First-principles data

Compound & Space group & System & Theory & Remark & Ionization potential [eV] \\
\hline
BaCF & C2/m & (010) surface, 10.8 Å film & PBEsol+D3 & - & 3.7 \\
monoclinic InCuSrSe$_3$(0 1 0) surface & P2$_1$/m, No. 11 & 8.1 Å film & PBEsol+D3(BJ) & - & 5.1 \\
orthorhombic Hg$_3$STe$_2$(1 0 0) surface & Cmc2$_1$, No. 36 & 13.4 Å film & HSE06 & - & 5.6 \\
CsPdBr3 & C2/m & (010) surface, 16.1 Å film & rev-vdW-DF2 & - & 6.1 \\
scheelite-type TcCsO$_4$(0 0 1) surface & I4$_1$/a, No. 88 & 10.4 Å film & r²SCAN & - & 7.7 \\
SiTe$_2$ & - & two-dimensional crystal & HSE06 & - & 5.7 \\
cubic CuBaAs(0 0 1) surface & P2$_1$3, No. 198 & 16.5 Å film & LDA & - & 3.2 \\
tetragonal BiSrLi(1 0 0) surface & P4/nmm, No. 129 & 9.6 Å film & r²SCAN & - & 3.4 \\
monoclinic Sb$_2$SSeI$_2$ & Pm, No. 6 & two-dimensional crystal, 1 layer & HISS+SOC & doubtful & 6.4 \\
monoclinic RhSeI & P2$_1$/m, No. 11 & two-dimensional crystal, 1 layer & LDA & - & 5.3 \\
rhombohedral ZrSeHI & R3m, No. 160 & two-dimensional crystal, 1 layer & HSE06+D3(BJ) & doubtful & 5.0 \\
trigonal Al$_2$In$_2$AsSb$_3$(11$\bar{2}$0) surface & P3m1, No. 156 & 11.0 Å film & PBEsol & - & 4.9 \\
MgC$_2$ & - & (110)-cut slab, about 14 Å thick, with Ge for the outermost C & TASK & - & 5.5 \\
CaTiN2 & Pmmn & (100) surface, 9.0 Å film & r²SCAN & - & 3.8 \\
Mg2MnSe3 & Imm2 & (100) surface, 8.4 Å film & r²SCAN & not the ground state & 5.8 \\
HgZn3S3Se & R3m & (11-20) surface, 7.8 Å film & PBEsol & - & 5.9 \\